Computed values

[PBEsol] wurtz-stannite Ag2CdGeS4: strong optical absorption onset E_onset at 10 μm⁻¹ = 2.247 eV, reflectance at 589 nm = 26.22 %, RI at 589 nm = 3.047, k (589 nm) = 0.378, RI at 193 nm = 2.186, k (193 nm) = 1.746
[r2SCAN] NbMoN [P3m1]: DOS within ~0.2 eV of E_F = 0.621 states/eV per atom, Fermi velocity averaged over the Fermi surface = 5.715 10⁵ m/s
[r2SCAN] tetragonal Y2ScAu2 [#127], (101) facet, 11.8 Å thin film: work function = 3.2 eV
[BLYP] monoclinic Au7Ag2In2 [#12], (110) facet, 12.4 Å thin film: theoretical E_g = 0.0 eV
[PBEsol] trigonal Ni3AuInBi [#156]: lowest zone-center optical phonon frequency (negative if imaginary) = 41.73 1/cm
[GAM] monoclinic Cs2ZnSnTe2Se2 [#5]: electron effective mass m* = 0.60 m₀
[r2SCAN] Ca2IrInN [P4/mmm], Al substituting for In, 1 in 6: lattice parameter along the a axis = 5.105 angstrom, cell parameter along the c axis = 3.796 angstrom, average distance from the dopant site to its 8 nearest neighbors = 3.154 angstrom, ΔV_atom/V_atom = -0.591 %
[optPBE-vdW] monoclinic Li2Cu2TeO6 [#12], neutral copper on the lithium site, 33 atoms per supercell: total magnetization of the cell = 0.001 μB, maximum local spin moment = 0.541 μB
[HSE06] monoclinic BaAgBiTe3 [#11], (010) facet, 9.0 Å thin film: valence band maximum below the vacuum level = 5.1 eV
[LDA] rutile SnO2 [P42/mnm], (101) surface, 5.3 Å film: valence band maximum below the vacuum level = 7.4 eV [measured: SnO2 (P42/mnm): ionisation energy 8.6 eV]
[r2SCAN] rhombohedral ZrP (zirconium monophosphide) [#160], antimony incorporated on the phosphorus sublattice (site 2 of 2), 1 out of 14: DOS within ~0.4 eV of E_F = 0.318 states/eV per atom
[vdW-DF3-opt1] tetragonal Cd2HgS2Te [#119], (100) facet, 4.3 Å thin film (remark: doubtful: it includes the strain energy of another functional's geometry): surface energy = 0.3 J m-2